Mo(NH2)(OH)* → Mo(NH)(OH)* + H* on the Mo/N-terminated β-Mo2N(001) surface
functional: rev-vdW-DF2
remark: this method missed its lab check; the program warned about an electronic state
energy barrier for the surface reaction from the adsorbed initial state: 1.11 eV

decomposition of surface-bound MoO3 to surface-bound MoO2 and oxygen adatom on Mo(111)
functional: rev-vdW-DF2
remark: this method missed its lab check
energy barrier for the surface reaction from the adsorbed initial state: 0.69 eV
apparent activation energy relative to the gas-phase reactant: -7.05 eV

the reaction SiH3Cl* → SiH3* + Cl* on Si-terminated tetragonal WSi2(112)
functional: rev-vdW-DF2
remark: this method missed its lab check
energy barrier for the surface reaction from the adsorbed initial state: 0.27 eV
apparent activation energy relative to the gas-phase reactant: -0.07 eV

decomposition of surface-bound CH3C(C)CHC(CH3)CHO to surface-bound CH3C(C)CC(CH3)CHO and hydrogen adatom on Ru(10-11)
functional: optB88-vdW//rev-vdW-DF2
remark: the same calculation in rev-vdW-DF2 missed its lab check
energy barrier for the surface reaction from the adsorbed initial state: 0.74 eV

the reaction Al(Me-amd)(C2H5)2* → Al(Me-amd)(C2H5)* + C2H5* on Al-terminated RuAl(100), Me-amd: N,N'-dimethylacetamidinate
functional: RPBE//rev-vdW-DF2
energy barrier for the surface reaction from the adsorbed initial state: 0.74 eV
apparent activation energy relative to the gas-phase reactant: 0.80 eV

dissociation of adsorbed H2O into OH* and H* on Si-terminated TaSi2(10-12)
functional: r²SCAN+rVV10//rev-vdW-DF2
remark: the same calculation in rev-vdW-DF2 missed its lab check; the surface itself rearranges
energy barrier for the surface reaction from the adsorbed initial state: 0.41 eV
apparent activation energy relative to the gas-phase reactant: -0.12 eV

the reaction SiClF3* → SiClF2* + F* on Ni/Si-terminated NiSi(010) (axes b < a < c)
functional: rev-vdW-DF2
remark: this method missed its lab check
energy barrier for the surface reaction from the adsorbed initial state: 0.74 eV
apparent activation energy relative to the gas-phase reactant: 0.49 eV

dissociation of adsorbed AlCl2 into adsorbed AlCl and Cl on the Al/Ni-terminated NiAl(110) surface
functional: r²SCAN+rVV10//rev-vdW-DF2
remark: the same calculation in rev-vdW-DF2 missed its lab check; the saddle has no imaginary mode on a rigid slab
energy barrier for the surface reaction from the adsorbed initial state: 0.43 eV

Si2H6* → 2 SiH3* on Cl-precovered Rh(111) (6.0 Cl/nm²), 1.01 nm² cell
functional: RPBE//rev-vdW-DF2
remark: it may split as it lands; the path may rise further; only an estimate, as no saddle converged; further bonds break past the saddle; the reactant is unbound in this method, so this means little; the top lies below the separated reactants or products
energy barrier for the surface reaction from the adsorbed initial state: -0.01 eV

splitting of chemisorbed CH3CH2CH2C into adsorbed CH3CH2CHC and a hydrogen adatom on Si-terminated C54-type TiSi2(111)
functional: optB88-vdW//rev-vdW-DF2
remark: the same calculation in rev-vdW-DF2 missed its lab check
energy barrier for the surface reaction from the adsorbed initial state: 0.65 eV

the reaction Ta(N(CH3)2)2(NH3)* → Ta(N(CH3)2)(NH3)* + N(CH3)2* on N-terminated ε-TaN(10-11)
functional: rev-vdW-DF2
remark: this method missed its lab check; close to its periodic image, so may depend on the cell's size
energy barrier for the surface reaction from the adsorbed initial state: 0.85 eV

dissociation of adsorbed CH3C(N)NH2 into adsorbed CH3C(N)NH and H on the Al/Co-terminated CoAl(110) surface
functional: RPBE//rev-vdW-DF2
energy barrier for the surface reaction from the adsorbed initial state: 1.04 eV

the reaction IrI2* → IrI* + I* on Ir(111)
functional: optB88-vdW//rev-vdW-DF2
remark: the same calculation in rev-vdW-DF2 missed its lab check
energy barrier for the surface reaction from the adsorbed initial state: 0.26 eV

SiClOH* dissociation to SiOH* and Cl* on Mo/Si-terminated t-MoSi2(110)
functional: r²SCAN+rVV10//rev-vdW-DF2
remark: the same calculation in rev-vdW-DF2 missed its lab check; the top lies below the separated reactants or products
energy barrier for the surface reaction from the adsorbed initial state: -0.08 eV

IrSi(011) surface reaction cyclo[CH(SiCl3)CHCHCHCH]* → cyclo[CH(SiCl2)CHCHCHCH]* + Cl* (silicon termination, unit cell with b < a < c)
functional: RPBE//rev-vdW-DF2
remark: the barrier may be too low, as DFT didn't follow the whole path
energy barrier for the surface reaction from the adsorbed initial state: 1.94 eV
apparent activation energy relative to the gas-phase reactant: 1.43 eV

decomposition of adsorbed Al(acac)I2 to adsorbed Al(acac)I plus one I adatom on the Al/Rh termination of RhAl(110), acac: acetylacetonate
functional: RPBE//rev-vdW-DF2
remark: an adsorbate has partly split; the barrier may be too low, as DFT didn't follow the whole path
energy barrier for the surface reaction from the adsorbed initial state: 0.03 eV